At the RPBE on r²SCAN geometries level, Ru_N in hexagonal TaN (space group P-6m2) (chemical potentials bounded by the elemental phases or spontaneous vacancy formation, competing compounds not considered) (remark: not checked against measurements; may not be converged with the cell's size) shows an E_sol(Ru), Ta-rich, μ_Ru = E_bulk(Ru) of 7.96 eV and an E_sol(Ru), N-rich, μ_Ru = E_bulk(Ru) of 9.84 eV.
According to r²SCAN+rVV10 on rescaled r²SCAN geometries, sulfur trapped by the aluminum vacancy in cubic CoAl (space group Pm-3m) (S adjacent to 8 Co and 6 Al, including the cost of creating the vacancy, H₂S as S source with H₂ as by-product, elemental reservoir for the removed Al) (remark: not checked against measurements; run without spin, though r2SCAN would give the crystal moments) has a solution energy without ZPE correction of 3.34 eV and a solution energy including r2SCAN zero-point energy of 3.23 eV.
According to DD-PBE0 on r²SCAN geometries, an extra Mo atom in amorphous GeSe2 (charge +2, Fermi level at mid-gap, mean over cells' lowest sites) (remark: not checked against measurements; a learned potential made the glass; the guest binds to a flaw of the glass in some cells; the glass settled further in some cells) has a solution energy with a gas-phase Mo atom as reference of -4.54 eV.
According to r²SCAN, W_Si in orthorhombic TiSi₂ (space group Fddd) (remark: not checked against measurements) has a heat of solution of tungsten (references: bulk W and bulk Si) of 1.97 eV.
At the PBEsol on r²SCAN geometries level, La_Ir in cubic Ir (space group Fm-3m) (remark: not checked against measurements; may not be converged with the cell's size) shows an impurity formation energy of La with μ_La = E_bulk(La) of 1.85 eV.
At the PBEsol on r²SCAN geometries level, W_Mo in cubic Mo (space group Im-3m) (remark: not checked against measurements) shows an impurity formation energy of W with μ_W = E_bulk(W) of -0.01 eV.
According to DD-PBE0 on r²SCAN geometries, interstitially incorporated Mo in H-containing amorphous SiOCN (11% H) (+3 charge state, Fermi level at the middle of the gap, averaged over supercells using the most stable site in each) (remark: not checked against measurements; the glass is a bond-switching model; the glass settled further in some cells) has a solution energy with a gas-phase Mo atom as reference of 1.83 eV.
According to r²SCAN on r²SCAN+rVV10 geometries, one triplet O2 molecule in vitreous HfSiO₄ (lowest-energy interstitial site of one cell, centre 3.1 Å from the nearest pristine host atom, shortest contact with the host O···Hf 2.78 Å) (remark: not checked against measurements; a learned potential made the glass; bonds of the glass change; the search can miss sites where the gas takes an electron or reacts) has a gas insertion energy E_ins (w.r.t. the free gas, negative for binding) of -0.14 eV.
At the HSE06 on r²SCAN geometries level, an extra rhodium atom in fluorosilicate glass (SiOF) with F content of 7% (+3 charge state, Fermi level at the middle of the gap, averaged over supercells using the most stable site in each) (remark: not checked against measurements; the glass is a bond-switching model) shows a solution energy with a gas-phase Rh atom as reference of 5.87 eV.
At the r²SCAN level, Cu_i in amorphous Zr₂Al₂O₇ (-1 charge state, Fermi level at the middle of the gap, averaged over supercells using the most stable site in each) (remark: not checked against measurements; a learned potential made the glass; charge or spin leaves the guest in some cells; the glass settled further in some cells) shows a solution energy with bulk copper as the reference state of 3.52 eV and a solution energy with a gas-phase Cu atom as reference of -0.38 eV.
According to r²SCAN, Ta_Ru in cubic RuAl (space group Pm-3m) (chemical potentials bounded by the elemental phases or spontaneous vacancy formation, competing compounds not considered) (remark: not checked against measurements) has an E_sol(Ta), Ru-rich, μ_Ta = E_bulk(Ta) of 0.52 eV and an E_sol(Ta), Al-rich, μ_Ta = E_bulk(Ta) of -0.90 eV.
According to HSE06 on r²SCAN geometries, a-SiOₓ with x = 1.75 and one extra Cu atom (+2 charge state, Fermi level at the middle of the gap, averaged over supercells using the most stable site in each) (remark: not checked against measurements; the glass is a bond-switching model; charge or spin leaves the guest in some cells; an electronic state is unsure) has a solution energy with a gas-phase Cu atom as reference of 2.59 eV.
At the r²SCAN level, Oᵢ in cubic Al (space group Fm-3m) (ground-state site, O–Al coordination number 4, oxygen uptake from H₂O with H₂ evolution) (remark: this method missed its lab check on heats of solution) shows a solution energy without ZPE correction of -1.06 eV and an E_sol (with ZPE) of -1.28 eV.
At the r²SCAN+rVV10 level, one HF molecule in porous organosilicate glass (SiCOH) with a CH3:Si ratio of 2:3 (Si₂₇C₁₈O₄₅H₅₄ model) (lowest-energy interstitial site of one cell, centre 2.67 Å from the nearest pristine host atom, shortest contact with the host H···O 1.63 Å) (remark: not checked against measurements; the glass is a bond-switching model) shows a gas insertion energy E_ins (w.r.t. the free gas, negative for binding) of -0.55 eV and a ZPE term in the dissolution energy of 0.07 eV.
At the r²SCAN+rVV10 level, one H2 molecule in vitreous Si₄O₅N₂ (lowest-energy interstitial site of one cell, centre 2.83 Å from the nearest pristine host atom, shortest contact with the host H···O 2.67 Å) (remark: not checked against measurements; a learned potential made the glass) shows a gas insertion energy E_ins (w.r.t. the free gas, negative for binding) of -0.13 eV and a ZPE term in the dissolution energy of 0.08 eV.
According to PBEsol on r²SCAN geometries, an excess Ru atom dissolved in P-doped SiO2 glass with P:Si of 1:8 (q = 0, ensemble mean over amorphous models, lowest-energy site in each) (remark: not checked against measurements; the glass is a bond-switching model) has a solution energy with bulk ruthenium as the reference state of 4.88 eV and a solution energy with a gas-phase Ru atom as reference of -2.88 eV.
At the rev-vdW-DF2 on r²SCAN+rVV10 geometries level, one CO molecule in bridged organosilica glass (SiCOH) with 25% CH₂ and 75% O bridges (simulated as Si₃₂C₁₆O₄₈H₃₂) (lowest-energy interstitial site of one cell, centre 2.88 Å from the nearest pristine host atom, shortest contact with the host O···H 2.58 Å) (remark: not checked against measurements; the glass is a bond-switching model) shows a gas insertion energy E_ins (w.r.t. the free gas, negative for binding) of -0.31 eV.
According to PBE0-D3(BJ) on r²SCAN+rVV10 geometries, one H2O molecule in vitreous HfAl₂O₅ (lowest-energy interstitial site of one cell, centre 2.27 Å from the nearest pristine host atom, shortest contact with the host H···O 1.44 Å) (remark: not checked against measurements; a learned potential made the glass; for the intact gas, which may also react with the glass) has a gas insertion energy E_ins (w.r.t. the free gas, negative for binding) of -0.39 eV.
At the r²SCAN level, Ni_Mo in orthorhombic MoN (space group Pnma) (remark: not checked against measurements; the perfect host can distort, which makes this less sure) shows a heat of solution of nickel (references: bulk Ni and bulk Mo) of 1.71 eV.
According to PBEsol on r²SCAN geometries, an extra Co atom in amorphous HfSiO4 (charge +2, Fermi level at mid-gap, mean over cells' lowest sites) (remark: not checked against measurements; a learned potential made the glass) has a solution energy with bulk cobalt as the reference state of 2.20 eV and a solution energy with a gas-phase Co atom as reference of -3.62 eV.
At the RPBE on rescaled r²SCAN geometries level, Bᵢ in cubic Rh (space group Fm-3m) (B at the most stable site, with 6 Rh neighbors, α-rhombohedral boron reference) (remark: the same calculation in r2SCAN missed its lab check on heats of solution) shows a solution energy without ZPE correction of -0.35 eV.
According to rev-vdW-DF2 on r²SCAN+rVV10 geometries, one H2 molecule in sp²-bonded amorphous phase of BN (lowest-energy interstitial site of one cell, centre 2.99 Å from the nearest pristine host atom, shortest contact with the host H···B 2.95 Å) (remark: not checked against measurements; the glass is a bond-switching model; for the intact gas, which may also react with the glass) has a gas insertion energy E_ins (w.r.t. the free gas, negative for binding) of -0.21 eV.
At the r²SCAN+rVV10 on rescaled r²SCAN geometries level, Cᵢ in cubic Pt (space group Fm-3m) (minimum-energy position, 4 Pt around C, diamond as the C source) (remark: the same calculation in r2SCAN missed its lab check on heats of solution; run without spin, though r2SCAN would give the crystal moments) shows a solution energy without ZPE correction of 1.70 eV.
According to DD-PBE0 on r²SCAN geometries, an interstitial La impurity in a-Si:H with hydrogen concentration of 10 at.% (+2 charge state, Fermi level at the middle of the gap, averaged over supercells using the most stable site in each) (remark: not checked against measurements; a learned potential made the glass; charge or spin leaves the guest in some cells; an electronic state is unsure; the glass settled further in some cells) has a solution energy with a gas-phase La atom as reference of -5.15 eV.